Computed values

| Crystal | Symmetry | Method | Result |
|---|---|---|---|
| Ag₃O₆Se | Cmc2₁ | r²SCAN | V_zz(Se) 2.10 ×10²¹ V/m²; EFG asymmetry parameter η at the Se site 0.64 |
| F₁₂K₂NiPd₃ | P1 | r²SCAN+U | V_zz(Ni) -3.18 ×10²¹ V/m²; EFG asymmetry parameter η at the Ni site 0.43; modulus of the nickel nuclear quadrupole coupling e²Qq/h 12.5 MHz; frequency of the uppermost Ni NQR line 6.42 MHz |
| Pd₂ScSn₂Ta | Pmn2₁ | r²SCAN | V_zz(Sc) 1.13 ×10²¹ V/m²; EFG asymmetry parameter η at the Sc site 0.37; modulus of the scandium nuclear quadrupole coupling e²Qq/h 6.04 MHz; frequency of the uppermost Sc NQR line 1.28 MHz; V_zz(Ta) -5.18 ×10²¹ V/m²; EFG asymmetry parameter η at the Ta site 0.65 |
| Pd₈SnV₂ | C2/m | r²SCAN | V_zz(V) 1.68 ×10²¹ V/m²; EFG asymmetry parameter η at the V site 0.60; modulus of the vanadium nuclear quadrupole coupling e²Qq/h 2.11 MHz; frequency of the uppermost V NQR line 0.435 MHz; V_zz(Sn) -7.44 ×10²¹ V/m²; EFG asymmetry parameter η at the Sn site 0.27 |
| Cl₉Cs₃Fe₂ | P3̄m1 | r²SCAN+U+rVV10 | V_zz(Fe) 2.75 ×10²¹ V/m²; EFG asymmetry parameter η at the Fe site 0.00 |
| As₃Ni₄Sn | Imm2 | r²SCAN | V_zz(Sn) 7.07 ×10²¹ V/m²; EFG asymmetry parameter η at the Sn site 0.89 |
| Na₃PaF₈ (sodium octafluoroprotactinate) | I4/mmm | r²SCAN | V_zz(Pa) 0.012 ×10²¹ V/m²; EFG asymmetry parameter η at the Pa site 0.00; V_zz(F) 4.50 ×10²¹ V/m²; EFG asymmetry parameter η at the F site 0.00 |
| S₂TlTm | R3̄m | r²SCAN+rVV10 | V_zz(Tl) -8.27 ×10²¹ V/m²; EFG asymmetry parameter η at the Tl site 0.00; V_zz(S) 1.16 ×10²¹ V/m²; EFG asymmetry parameter η at the S site 0.00; modulus of the sulfur nuclear quadrupole coupling e²Qq/h 1.95 MHz; frequency of the uppermost S NQR line 0.974 MHz |
| AlHfV | Cmcm | r²SCAN | V_zz(Hf) -10.7 ×10²¹ V/m²; EFG asymmetry parameter η at the Hf site 0.36; modulus of the hafnium nuclear quadrupole coupling e²Qq/h 874 MHz; frequency of the uppermost Hf NQR line 185 MHz; V_zz(V) -1.84 ×10²¹ V/m²; EFG asymmetry parameter η at the V site 0.72 |
| BaGe₂YZn₂ | P6₃/mmc | r²SCAN | V_zz(Zn) 5.79 ×10²¹ V/m²; EFG asymmetry parameter η at the Zn site 0.00; modulus of the zinc nuclear quadrupole coupling e²Qq/h 17.1 MHz; frequency of the uppermost Zn NQR line 5.12 MHz; V_zz(Ge) -1.53 ×10²¹ V/m²; EFG asymmetry parameter η at the Ge site 0.00 |
| CuGaHg₂Te₄ | I4̄2m | r²SCAN+rVV10 | V_zz(Cu) 1.23 ×10²¹ V/m²; EFG asymmetry parameter η at the Cu site 0.00; modulus of the copper nuclear quadrupole coupling e²Qq/h 6.53 MHz; frequency of the uppermost Cu NQR line 3.27 MHz; V_zz(Ga) 1.29 ×10²¹ V/m²; EFG asymmetry parameter η at the Ga site 0.00 |
| HfTi3Pd12 | P4/mmm | r²SCAN | V_zz(Hf) -0.40 ×10²¹ V/m²; EFG asymmetry parameter η at the Hf site 0.00; modulus of the hafnium nuclear quadrupole coupling e²Qq/h 32.6 MHz; frequency of the uppermost Hf NQR line 6.98 MHz |
| CaGePt₂Si | P4/nmm | r²SCAN | V_zz(Ca) 0.77 ×10²¹ V/m²; EFG asymmetry parameter η at the Ca site 0.00; modulus of the calcium nuclear quadrupole coupling e²Qq/h 0.758 MHz; frequency of the uppermost Ca NQR line 0.162 MHz; V_zz(Ge) -2.41 ×10²¹ V/m²; EFG asymmetry parameter η at the Ge site 0.00 |
| In₃LaY₅ | P6₃/mcm | r²SCAN | V_zz(La) 7.44 ×10²¹ V/m²; EFG asymmetry parameter η at the La site 0.00; modulus of the lanthanum nuclear quadrupole coupling e²Qq/h 37.0 MHz; frequency of the uppermost La NQR line 7.94 MHz; V_zz(In) 2.74 ×10²¹ V/m²; EFG asymmetry parameter η at the In site 0.84 |
| Ag₂Br₉CaRb₃ | P3̄m1 | r²SCAN+rVV10 | V_zz(Ag) -0.58 ×10²¹ V/m²; EFG asymmetry parameter η at the Ag site 0.00; V_zz(Ca) -0.54 ×10²¹ V/m²; EFG asymmetry parameter η at the Ca site 0.00; modulus of the calcium nuclear quadrupole coupling e²Qq/h 0.537 MHz; frequency of the uppermost Ca NQR line 0.115 MHz |
| AgC₂Rb | P4/mmm | r²SCAN | V_zz(C) -4.67 ×10²¹ V/m²; EFG asymmetry parameter η at the C site 0.00 |
| MgO₄V₂ | Pbcm | r²SCAN+U | V_zz(Mg) 1.90 ×10²¹ V/m²; EFG asymmetry parameter η at the Mg site 0.62; modulus of the magnesium nuclear quadrupole coupling e²Qq/h 9.15 MHz; frequency of the uppermost Mg NQR line 2.58 MHz; V_zz(V) -6.31 ×10²¹ V/m²; EFG asymmetry parameter η at the V site 0.33 |
| AgScSn | P6₃mc | r²SCAN | V_zz(Sc) -0.94 ×10²¹ V/m²; EFG asymmetry parameter η at the Sc site 0.00; modulus of the scandium nuclear quadrupole coupling e²Qq/h 4.98 MHz; frequency of the uppermost Sc NQR line 1.07 MHz; V_zz(Ag) 0.74 ×10²¹ V/m²; EFG asymmetry parameter η at the Ag site 0.00 |
| B₂CPu | R3̄m | r²SCAN | V_zz(B) 1.10 ×10²¹ V/m²; EFG asymmetry parameter η at the B site 0.89; modulus of the boron nuclear quadrupole coupling e²Qq/h 1.08 MHz; frequency of the uppermost B NQR line 0.609 MHz; V_zz(C) -2.60 ×10²¹ V/m²; EFG asymmetry parameter η at the C site 0.92 |
| CaCu₂La₂Si₄Zn₂ | Immm | r²SCAN | V_zz(Ca) 0.71 ×10²¹ V/m²; EFG asymmetry parameter η at the Ca site 0.74; modulus of the calcium nuclear quadrupole coupling e²Qq/h 0.699 MHz; frequency of the uppermost Ca NQR line 0.141 MHz; V_zz(La) -5.20 ×10²¹ V/m²; EFG asymmetry parameter η at the La site 0.34 |
| GeSe₄Sn | P4̄2c | r²SCAN+rVV10 | V_zz(Se) -41.4 ×10²¹ V/m²; EFG asymmetry parameter η at the Se site 0.40 |
| Ag2Bi2SeS3 | Imm2 | r²SCAN | V_zz(Se) 13.9 ×10²¹ V/m²; EFG asymmetry parameter η at the Se site 0.19 |
| Br₆CuSbTl | C2 | r²SCAN+U+rVV10 | V_zz(Sb) 5.84 ×10²¹ V/m²; EFG asymmetry parameter η at the Sb site 0.04; modulus of the antimony nuclear quadrupole coupling e²Qq/h 76.6 MHz; frequency of the uppermost Sb NQR line 23.0 MHz |
| Ga₂Sc | I4₁/amd | r²SCAN | V_zz(Sc) -0.60 ×10²¹ V/m²; EFG asymmetry parameter η at the Sc site 0.30; modulus of the scandium nuclear quadrupole coupling e²Qq/h 3.20 MHz; frequency of the uppermost Sc NQR line 0.679 MHz |